First-principles data

Q: What does r2SCAN meta-GGA give for Nb4 Ni1 Zr4 in C2/m?
A: The superconducting gap variation across the Fermi surface (r2SCAN, SOC-corrected where applicable) is 26 %, the defect-free London length λL calculated with r2SCAN, including the spin-orbit correction if any is 94 nm, the coherence length ξ of the defect-free superconductor is 9 nm, the λ⟨ω²⟩ (r2SCAN, with any SOC correction) is 294 meV² and the Allen-Dynes logarithmic average frequency ωln (r2SCAN, any SOC correction included) is 12.4 meV.

Q: What does r2SCAN+rVV10 give for CaPb4Te5 in I4/m?
A: The net magnetic moment μ is 0.00 μB/atom.

Task: estimate the r2SCAN+rVV10 result for In3 Te1 in Im-3m.
Answer: E_f -0.09 eV/atom

Task: estimate the DFT (PBEsol) result for Al2 Hf1 Zn1 in P4/mmm.
Answer: computed energy gap 0.00 eV